Simulation summary

compound	space group	system	functional	remark	net magnetic moment μ [μB/atom]	experiment
Cu2CoPbSe4	I-42m, no. 121	-	HSEsol	-	0.34	-
Ni5FeCo4	P4/mmm, no. 123	-	DFT (LDA)	-	1.25	-
NaLi4CrO4	Pmmn, no. 59	-	PBE+U	-	0.30	-
RhCoNi2Ag2	Cm, no. 8	-	DFT (r2SCAN)	doubtful: it relaxed to a cell whose proportions differ from the given one's by over 8%	0.71	-
CoCu3	P4/nmm, no. 129	-	r2SCAN+rVV10	-	0.43	-
lithium nitridoferrate(II)	Immm, no. 71	-	DFT (r2SCAN)	-	0.36	-
Fe2CoNiGe8	Immm, no. 71	+1.6% (010) biaxial strain	DFT-PBEsol	-	0.10	-
iron chromium sulfide	Fd-3m, no. 227	-	DFT-PBEsol	-	0.29	saturation moment per atom = 0.227 μB (spinel)